Simulation summary

compound; symmetry; case; method; result
Bi8Te3; R-3m, No. 166; -1.5% biaxial strain in the (0001) plane, other dimensions held; hybrid DFT (HSE06); theoretical band gap 0.0 eV
Sc2VAsO8; Amm2, No. 38; on the lattice of Sc2NbVO8; DFT (r2SCAN); "mean distance to the nearest neighbour 1.766 Å; mean distance from the As site to its 4 nearest neighbours 1.709 Å"
Zr3Mo13; Amm2; -; DFT (r2SCAN); "density 9.528 g/cm³; mean distance to the nearest neighbour 2.732 Å; lattice constant a 9.051 Å; lattice constant b 6.434 Å; lattice constant c 9.104 Å; mean distance from the Zr site to its first shell of neighbours 2.887 Å"
MgCoNi2B; P4/mmm; -; PET-OMat-S (machine-learned potential); energy of formation -0.2 eV/atom
BaPtN; P42/mmc, No. 131; +2.25% shear strain between [100] and [001]; DFT (r2SCAN); "density of states within about 0.2 eV of the Fermi level 0.283 states/eV per atom; energy relative to the unstrained cell 1.103 meV/atom; shear stress 0.746 GPa"
C12H10N2Te2; P1, No. 1; -; r2SCAN+D3(BJ); volume 12 Å³/atom
ReSTe; F-43m, No. 216; -; TASK; theoretical band gap 0.4 eV
Ga6As5Sb; P3m1, No. 156; on the lattice of Al6As5Sb; DFT-PBEsol; theoretical band gap 0.0 eV
LaYSiN2O2; P3m1, No. 156; -; DFT (r2SCAN); energy of formation -2.2 eV/atom
NiZn2Al; P63/mmc, No. 194; on the lattice of PtZn2Al; DFT (r2SCAN); "mean distance to the nearest neighbour 2.527 Å; mean distance from the Ni site to its 11 nearest neighbours 2.671 Å"
Cr6In6P2N; C2/m, No. 12; -; PET-OMat-S (machine-learned potential); energy of formation 0.0 eV/atom
Nb2MoRu; Fm-3m; -; PET-OMat-S (machine-learned potential); volume 16 Å³/atom